When triclinic In4Sn3O12 in No. 1 (for T = 600 K) is calculated with r²SCAN, the 50% thermal conductivity accumulation frequency at 100 nm grain size is 55 cm^-1 and the 90% thermal conductivity accumulation frequency at 100 nm grain size is 234 cm^-1.

When monoclinic Ba2GaSbO in No. 11 is calculated with HSE06 + spin-orbit coupling, the intrinsic Seebeck coefficient along the direction of highest electrical conductivity at 300 K is -386 μV K⁻¹, the intrinsic Seebeck coefficient along the direction of highest electrical conductivity at 600 K is -248 μV K⁻¹, the intrinsic Seebeck coefficient along the direction of highest electrical conductivity at 900 K is -188 μV K⁻¹, the undoped Seebeck coefficient along the second-best conducting direction at 300 K is -444 μV K⁻¹, the undoped Seebeck coefficient along the second-best conducting direction at 600 K is -201 μV K⁻¹ and the undoped Seebeck coefficient along the second-best conducting direction at 900 K is -124 μV K⁻¹.